{"compound": "Cu2CdGeS2Se2", "space_group": "Fmm2", "method": "SCAN+rVV10", "electron effective mass [m_0]": 0.08}
{"compound": "orthorhombic TiVSn2O8", "space_group": "Immm", "method": "r2SCAN+D3(BJ)-ATM", "remark": "doubtful", "electron effective mass [m_0]": 4.32}
{"compound": "rhombohedral Pb2BiNbO6", "space_group": "R3", "method": "rVV10", "electron effective mass [m_0]": 0.86}
{"compound": "ScAgS2", "space_group": "C2", "method": "GGA-PBEsol", "remark": "doubtful", "electron effective mass [m_0]": 0.73}
{"compound": "Ba4Zn3HgAs4", "space_group": "P1", "method": "r2SCAN+D3(BJ)-ATM", "electron effective mass [m_0]": 0.45}
{"compound": "tetragonal RbCsSe", "space_group": "P4/nmm", "method": "TASK", "electron effective mass [m_0]": 0.51}
{"compound": "rhombohedral Rb3AuSeS", "space_group": "R3c", "method": "HLE16", "electron effective mass [m_0]": 0.53}
{"compound": "rhombohedral NaBa2AgBr6", "space_group": "R3", "method": "r2SCAN+D3(BJ)-ATM", "electron effective mass [m_0]": 0.38}
{"compound": "tetragonal ZnSc2ZrN4", "space_group": "I-4", "method": "r²SCAN", "electron effective mass [m_0]": 5.27}
{"compound": "orthorhombic ordered Cs0.5Rb0.5LiHgTe2", "space_group": "Cmm2", "method": "rev-vdW-DF2", "electron effective mass [m_0]": 0.28}
{"compound": "cubic Ba2YAuO6", "space_group": "Fm-3m", "method": "LDA", "remark": "doubtful", "electron effective mass [m_0]": 0.47}
{"compound": "rhombohedral Pb4ZnS4Se", "space_group": "R3m", "method": "r²SCAN", "electron effective mass [m_0]": 0.28}
{"compound": "Ca2HgO2Cl2", "space_group": "C2/m", "method": "LDA", "electron effective mass [m_0]": 0.54}
{"compound": "tetragonal ordered RbMg0.5Cd0.5As", "space_group": "P-4m2", "method": "mBJ", "electron effective mass [m_0]": 0.22}
{"compound": "CsRbH2S2", "space_group": "Pm", "method": "r2SCAN+SOC", "electron effective mass [m_0]": 0.41}
{"compound": "In2Al3PAs4", "space_group": "I-4m2", "method": "GGA-PBEsol", "electron effective mass [m_0]": 0.08}
{"compound": "tetragonal ScGaAlN3", "space_group": "I4mm", "method": "r²SCAN", "remark": "doubtful", "electron effective mass [m_0]": 0.31}
{"compound": "tetragonal LiCd2GaO4", "space_group": "I-42m", "method": "GGA-PBEsol", "electron effective mass [m_0]": 0.21}
{"compound": "In4AlPAs4", "space_group": "Imm2", "method": "HSE", "electron effective mass [m_0]": 0.06}
{"compound": "trigonal Hf2Ru3Sn", "space_group": "P-3m1", "method": "GGA-PBEsol", "remark": "doubtful: the gap is so narrow that the bands may be inverted", "electron effective mass [m_0]": 0.25}
{"compound": "orthorhombic SrYCuSe3", "space_group": "Cmcm", "method": "GGA-PBEsol", "electron effective mass [m_0]": 0.68}
{"compound": "BiAs3S2Te4", "space_group": "R3m", "method": "r2SCAN+D3(BJ)", "electron effective mass [m_0]": 0.12}
{"compound": "rhombohedral ordered MgSe0.4Te0.6", "space_group": "R3m", "method": "HISS", "electron effective mass [m_0]": 0.23}
{"compound": "AgCuBi2S2Te2", "space_group": "C2", "method": "optPBE-vdW", "electron effective mass [m_0]": 0.50}